Calculated properties

## isolated system of one neutral potassium atom and one neutral yttrium atom, zero of energy at infinitely separated atoms, lowest electronic state obtained
scalar-relativistic ωB97M-V results
remark: not checked against measurements
interaction energy at a separation of 0.6 Å: 788.1 eV
interaction energy at a separation of 0.7 Å: 495.4 eV
interaction energy at a separation of 0.8 Å: 321.1 eV
interaction energy at a separation of 0.9 Å: 210.4 eV
interaction energy at a separation of 1 Å: 140.0 eV
interaction energy at a separation of 1.1 Å: 95.93 eV

## an isolated pair of neutral C and Tc atoms, lowest electronic state found, relative to the separate atoms
scalar-relativistic PBE0 results
remark: not checked against measurements
interaction energy at a separation of 0.15 Å: 8531.6 eV
interaction energy at a separation of 0.2 Å: 5018.8 eV
interaction energy at a separation of 0.25 Å: 3214.8 eV
interaction energy at a separation of 0.3 Å: 2118.7 eV
interaction energy at a separation of 0.35 Å: 1439.3 eV
interaction energy at a separation of 0.4 Å: 1009.0 eV

## isolated system of one neutral cobalt atom and one neutral thallium atom, zero of energy at infinitely separated atoms, lowest electronic state obtained
scalar-relativistic r2SCAN results
remark: not checked against measurements
interaction energy at a separation of 0.35 Å: 7771.3 eV
interaction energy at a separation of 0.4 Å: 5297.9 eV
interaction energy at a separation of 0.45 Å: 3740.6 eV
interaction energy at a separation of 0.5 Å: 2701.9 eV
interaction energy at a separation of 0.6 Å: 1440.5 eV
interaction energy at a separation of 0.7 Å: 797.9 eV

## isolated system of one neutral sodium atom and one neutral magnesium atom, zero of energy at infinitely separated atoms, lowest electronic state obtained
scalar-relativistic ωB97M-V results
remark: not checked against measurements
interaction energy at a separation of 1.4 Å: 8.983 eV
interaction energy at a separation of 1.5 Å: 6.976 eV
interaction energy at a separation of 1.6 Å: 5.518 eV
interaction energy at a separation of 1.8 Å: 3.524 eV
interaction energy at a separation of 2 Å: 2.204 eV
interaction energy at a separation of 2.2 Å: 1.309 eV

## an isolated pair of neutral In and Hg atoms, lowest electronic state found, relative to the separate atoms
scalar-relativistic LDA results
remark: not checked against measurements
interaction energy at a separation of 1.5 Å: 38.54 eV
interaction energy at a separation of 1.6 Å: 24.87 eV
interaction energy at a separation of 1.8 Å: 10.06 eV
interaction energy at a separation of 2 Å: 3.689 eV
interaction energy at a separation of 2.2 Å: 0.982 eV
interaction energy at a separation of 2.4 Å: -0.118 eV

## isolated system of one neutral lithium atom and one neutral iron atom, zero of energy at infinitely separated atoms, lowest electronic state obtained
scalar-relativistic CCSD(T) results
remark: not checked against measurements
interaction energy at a separation of 0.3 Å: 705.3 eV
interaction energy at a separation of 0.35 Å: 476.6 eV
interaction energy at a separation of 0.4 Å: 334.4 eV
interaction energy at a separation of 0.45 Å: 242.7 eV
interaction energy at a separation of 0.5 Å: 181.0 eV
interaction energy at a separation of 0.6 Å: 105.9 eV

## an isolated pair of neutral O and Cu atoms, lowest electronic state found, relative to the separate atoms
scalar-relativistic Hartree-Fock results
remark: not checked against measurements
interaction energy at a separation of 1.5 Å: 0.699 eV

## an isolated pair of neutral Se and Ag atoms, lowest electronic state found, relative to the separate atoms
scalar-relativistic MP2 results
remark: not checked against measurements
interaction energy at a separation of 1.6 Å: 8.905 eV
interaction energy at a separation of 1.8 Å: 1.843 eV
interaction energy at a separation of 2 Å: -0.974 eV
interaction energy at a separation of 2.2 Å: -1.932 eV